DFT results

Compound & Symmetry & Case & Theory & Remark & Energy of formation [eV] \\
\hline
ScHfPtPd & F-43m & neutral Sc vacancy, 32-atom cell, from the pure elements & PBEsol & - & 2.27 \\
Ir3Pt & P4/mmm & neutral Ir vacancy (next to 12 Ir), 48-atom cell, Ir-rich & PBEsol & - & 1.94 \\
Rh2CuGe & Fm-3m & neutral N interstitial, 32-atom cell, from the pure elements & OFR2 & doubtful: it includes the strain energy of another functional's geometry & 2.67 \\
Mo7Ta & #123 & neutral vacancy on the Mo sublattice (site 1 of 4), 32-atom cell, Ta-rich & PBEsol & - & 3.93 \\
La6NSe3S2 & #12 & neutral vacancy on the La sublattice (site 1 of 2), 36-atom cell, from the pure elements & HSE06 & doubtful: it includes the strain energy of another functional's geometry & 2.50 \\
Zr3Al2Zn3N8 & #8 & neutral Zn interstitial, 32-atom cell, from the pure elements & PET-OMat-S (machine-learned potential) & - & 2.79 \\
MoNbS2Se2 & #44 & neutral vacancy on the Nb sublattice (next to 4 S and 2 Se), 24-atom cell, from the pure elements & LDA & doubtful: it includes the strain energy of another functional's geometry & 5.34 \\
Sc8ZrN6 & R-3 & neutral Sc vacancy (6-fold site), 30-atom cell, from the pure elements & PBEsol & - & 4.71 \\
Zn3SSeTe & Pm & neutral S vacancy (site 2 of 2), 24-atom cell, from the pure elements & SevenNet-0 (machine-learned potential) & - & 3.16 \\
CaHfAg2Sb4 & P4mm & neutral Sb interstitial, 32-atom cell, from the pure elements & r2SCAN+D3(BJ)-ATM & doubtful: it includes the strain energy of another functional's geometry & 3.15 \\
Ga2Au3Ba & #191 & neutral vacancy on the Au sublattice, 36-atom cell, from the pure elements & PET-OMat-S (machine-learned potential) & - & 0.74 \\
Pd2Pt3Ba8 & #12 & neutral antisite Pd on the Pt sublattice (site 2 of 2), 26-atom cell, from the pure elements & r²SCAN & - & 0.75 \\
Sn3La5Br & #193 & neutral antisite Sn on the Br sublattice, 36-atom cell, from the pure elements & MACE-MPA-0 (machine-learned potential) & - & 2.51 \\
AlAgY & #187 & neutral antisite Y on the Ag sublattice, 36-atom cell, from the pure elements & PBEsol & - & 1.50 \\
Ga6P2AsSb3 & #1 & neutral vacancy on the Ga sublattice (site 3 of 6), 24-atom cell, from the pure elements & r2SCAN-L & doubtful: it includes the strain energy of another functional's geometry & 2.52 \\
AgPdZr4 & #123 & neutral vacancy on the Pd sublattice, 24-atom cell, from the pure elements & MACE-MPA-0 (machine-learned potential) & - & 2.15 \\
AlTa2C & #160 & neutral Ta interstitial, 28-atom cell, from the pure elements & mBEEF & doubtful: it includes the strain energy of another functional's geometry & 2.90 \\
V3CoGaSe8 & R3m & neutral Ga-on-Se antisite (next to 1 Co, 1 Ga and 2 V), 26-atom cell, from the pure elements & PBEsol & - & 1.51 \\
MoW3S2Te6 & #25 & neutral vacancy on the S sublattice, 24-atom cell, from the pure elements & r²SCAN & doubtful: it includes the strain energy of another functional's geometry & 3.64 \\
TiTa2Mo3 & P4/mmm & neutral Ta vacancy, 24-atom cell, from the pure elements & PET-OMat-S (machine-learned potential) & - & 4.26 \\
Na2HgBr4 & Cmmm & neutral Br vacancy (5-fold site), 28-atom cell, from the pure elements & PET-OMat-S (machine-learned potential) & - & 2.04 \\
SnCs2Br4I2 & #139 & neutral vacancy on the Sn sublattice, 36-atom cell, from the pure elements & rev-vdW-DF2 & doubtful: it includes the strain energy of another functional's geometry & 3.41 \\
Rh2MgSrGe2 & #99 & neutral antisite Rh on the Mg sublattice, 24-atom cell, from the pure elements & HSE06 & doubtful: it includes the strain energy of another functional's geometry & 0.46 \\
Mg5Ag4Zn & P4/mmm & neutral Zn vacancy, 40-atom cell, from the pure elements & LDA & doubtful: it includes the strain energy of another functional's geometry & 0.36 \\